DFT results

Cs4BiAsSb4 [Fmm2] by DFT-PBEsol (remark: doubtful: the gap is so narrow that the bands may be inverted) -> mean electron mass 0.45 electron masses
Y2AlSi2 [Immm], -1% biaxial strain in the (001) plane by DFT-PBEsol (remark: without LO-TO splitting) -> top optical phonon 389 cm⁻¹
HfGe2 [Cmcm] by DFT-r2SCAN -> density of states within about 0.2 eV of the Fermi level 0.269 states/eV per atom
SnSi9 [I-4] by DFT-PBEsol (remark: doubtful) -> mean electronic relative permittivity 14.37, long-wavelength refractive index (mean over directions) 3.790
PtAg3 [Pm-3m] by r²SCAN+SOC -> volume 16.6 Å³ per atom
Ta6Cd3Ag [Amm2] by DFT-PBEsol -> bulk modulus 140 GPa
WRu3Si2 [P4/mmm] by TPSS -> density of states within about 0.2 eV of the Fermi level 0.369 states/eV per atom
Na2GeMoN4 [I-4] by PET-OMat-S+D3(BJ) (machine-learned potential) -> lowest optical phonon at the zone centre (negative if imaginary) 144.8 cm⁻¹
ZrV2S4Se2 [P-3m1], (0001) plane strained biaxially by -0.75% by rVV10+SOC -> density of states within about 0.2 eV of the Fermi level 0.417 states/eV per atom, largest spin moment on one atom 1.129 μB, largest orbital moment on one atom, in size 0.013 μB
Sc3PdGa5 [P-62m] by r²SCAN+D3(BJ) -> volume 17.0 Å³ per atom
bismuth thiobromide (BiSBr) [P2_1/m], (100) plane strained biaxially by -1.6% by HSE06+D3 -> longest distance from S to its first shell of neighbours 2.712 Å, strain normal to the (100) plane 2.324 %
SrCaSn2O6 [Pmc21] by DFT-PBEsol -> lowest optical phonon at the zone centre (negative if imaginary) 96.40 cm⁻¹, mean electronic relative permittivity 4.454, long-wavelength refractive index (mean over directions) 2.110
Hg2Zn2S3Se [R3m] by DFT-PBEsol -> volume 23.0 Å³ per atom
AgCd2AlTe4 [I-42m] by PET-OMAD-S (machine-learned potential) -> lowest optical phonon at the zone centre (negative if imaginary) 36.95 cm⁻¹
rutile GeO2 [P42/mnm], +2.25% shear strain between [001] and [110] by rigid-ion Morse (force field) -> energy relative to the unstrained cell 2.511 meV/atom, shear stress 3.807 GPa
Hf2ZrRh [P4/mmm], under uniaxial strain of +0.8% in the [110] direction by HSEsol+SOC -> theoretical band gap 0.00 eV